First-principles data

Pd2BiTe in P-6m2; HSE06 hybrid DFT; volume 21.9 Å³ per atom
Fe4CoBi4 in #87; PBEsol+DMFT; largest lasting moment of a d shell in the paramagnet 1.982 μB; largest instantaneous moment of a d shell 2.440 μB; mass enhancement of the quasiparticles 4.108
Sc4TiAsTe2 in #10; DFT (PBEsol) (remark: not the ground state); volume 22.8 Å³ per atom
Cd3Zn2STe4 in #8, at 3 GPa; Stillinger-Weber (force field); volume 28.1 Å³ per atom
Ga2In2As3Sb in #156; AM05; density of states within about 0.2 eV of the Fermi level 0.033 states/eV per atom
NbI5 in #2; r²SCAN+D3(BJ); mean electron effective mass 1.59 electron masses
Li3MoO3H3 in #146; DFT-LDA; theoretical band gap 2.82 eV
TiWMoCo in Imm2; RPA@PBEsol (remark: doubtful: it includes the strain energy of another functional's geometry); formation energy 0.04 eV per atom